Simulation summary

Nb₆GaAl [No. 187] by DFT (r2SCAN) -> atomic volume 17.4 Å^3/atom
Mg₂Hg₂ZnTe₅ [No. 160], R3m-ordered, unlike-pair fraction 12% by OFR2 -> mh* (harmonic average over directions) 0.164 m_0